crystal  symmetry  case  method  remark  result
Ge3MgTe4  #160  temperature: 300  Boltzmann equation in r²SCAN+rVV10  -  lattice thermal conductivity (κ_xx + κ_yy + κ_zz)/3 at 300 K (r2SCAN, BTE) 2.60 W/m·K; lattice thermal conductivity along the least conductive direction at 300 K (BTE, r2SCAN) 2.30 W/m·K; lattice thermal conductivity anisotropy ratio κ_max/κ_min at 300 K (BTE, r2SCAN) 1.20; average phonon linewidth-to-frequency ratio at 300 K from the Boltzmann transport equation with r2SCAN 2.41 %; fractional contribution of intermode tunnelling to κ_ph at T = 300 K from the phonon Boltzmann equation in r2SCAN 6.62 %
CdInSbTe  #160  temperature: 300  Boltzmann equation in r²SCAN  -  lattice thermal conductivity (κ_xx + κ_yy + κ_zz)/3 at 300 K (r2SCAN, BTE) 6.00 W/m·K; lattice thermal conductivity along the least conductive direction at 300 K (BTE, r2SCAN) 5.87 W/m·K; lattice thermal conductivity anisotropy ratio κ_max/κ_min at 300 K (BTE, r2SCAN) 1.03; mean relative phonon linewidth at 300 K (r2SCAN) 1.6 %; fractional contribution of intermode tunnelling to κ_ph at T = 300 K from the phonon Boltzmann equation in r2SCAN 0.97 %
Sb2Zn  #92  temperature: 300  Boltzmann equation in r²SCAN  -  lattice thermal conductivity (κ_xx + κ_yy + κ_zz)/3 at 300 K (r2SCAN, BTE) 6.43 W/m·K; lattice thermal conductivity along the least conductive direction at 300 K (BTE, r2SCAN) 5.12 W/m·K; lattice thermal conductivity anisotropy ratio κ_max/κ_min at 300 K (BTE, r2SCAN) 1.39; average phonon linewidth-to-frequency ratio at 300 K from the Boltzmann transport equation with r2SCAN 0.78 %; fractional contribution of intermode tunnelling to κ_ph at T = 300 K from the phonon Boltzmann equation in r2SCAN 1.51 %
Zr3NiAl2N  Fd-3m  temperature: 300  Boltzmann equation in r²SCAN  without scattering by electrons; metallic, and in good metals electrons carry most of the heat; the lattice part leaves out scattering by electrons, so may be too high  lattice thermal conductivity (κ_xx + κ_yy + κ_zz)/3 at 300 K (r2SCAN, BTE) 11.42 W/m·K; lattice thermal conductivity along the least conductive direction at 300 K (BTE, r2SCAN) 11.42 W/m·K; lattice thermal conductivity anisotropy ratio κ_max/κ_min at 300 K (BTE, r2SCAN) 1.00
MnGe2O6  Pnnm  temperature: 300, grain: 20  Boltzmann equation in r²SCAN  without scattering by spins  lattice thermal conductivity (κ_xx + κ_yy + κ_zz)/3 at 300 K (r2SCAN, BTE) 36.16 W/m·K; lattice thermal conductivity along the least conductive direction at 300 K (BTE, r2SCAN) 24.11 W/m·K; lattice thermal conductivity anisotropy ratio κ_max/κ_min at 300 K (BTE, r2SCAN) 2.28; direction-averaged κ_L (r2SCAN, 300 K, 20 nm grains) 10.7 W/m·K
ordered Ga0.2Al0.8N  #119  temperature: 300, grain: 20  Boltzmann equation in r²SCAN  -  lattice thermal conductivity (κ_xx + κ_yy + κ_zz)/3 at 300 K (r2SCAN, BTE) 123.19 W/m·K; lattice thermal conductivity along the least conductive direction at 300 K (BTE, r2SCAN) 63.61 W/m·K; lattice thermal conductivity anisotropy ratio κ_max/κ_min at 300 K (BTE, r2SCAN) 2.40; average phonon linewidth-to-frequency ratio at 300 K from the Boltzmann transport equation with r2SCAN 0.20 %; fractional contribution of intermode tunnelling to κ_ph at T = 300 K from the phonon Boltzmann equation in r2SCAN 0.00 %; direction-averaged κ_L (r2SCAN, 300 K, 20 nm grains) 19.9 W/m·K
ordered Cs0.5Rb0.5CdAlTe3  #15  temperature: 300  Boltzmann equation in r²SCAN  -  lattice thermal conductivity (κ_xx + κ_yy + κ_zz)/3 at 300 K (r2SCAN, BTE) 0.31 W/m·K; lattice thermal conductivity along the least conductive direction at 300 K (BTE, r2SCAN) 0.16 W/m·K; lattice thermal conductivity anisotropy ratio κ_max/κ_min at 300 K (BTE, r2SCAN) 2.47; average phonon linewidth-to-frequency ratio at 300 K from the Boltzmann transport equation with r2SCAN 6.01 %; fractional contribution of intermode tunnelling to κ_ph at T = 300 K from the phonon Boltzmann equation in r2SCAN 46.03 %
MgP2Sn  #122  temperature: 300  Boltzmann equation in r²SCAN+rVV10  -  lattice thermal conductivity (κ_xx + κ_yy + κ_zz)/3 at 300 K (r2SCAN, BTE) 18.70 W/m·K; lattice thermal conductivity along the least conductive direction at 300 K (BTE, r2SCAN) 17.86 W/m·K; lattice thermal conductivity anisotropy ratio κ_max/κ_min at 300 K (BTE, r2SCAN) 1.14; average frequency-normalised phonon broadening at 300 K from r2SCAN including dispersion interactions 0.8 %; fractional contribution of intermode tunnelling to κ_ph at T = 300 K from the phonon Boltzmann equation in r2SCAN 0.71 %